crystal & symmetry & functional & remark & energy of mixing from Zr2PtNiGe4 and Zr2IrNiGe4 in the Pm structure [meV/atom] \\
\hline
Ge$_{8}$IrNi$_{2}$PtZr$_{4}$ & No. 8 & vdW-DF2 & doubtful: it includes the strain energy of another functional's geometry & -1.698 \\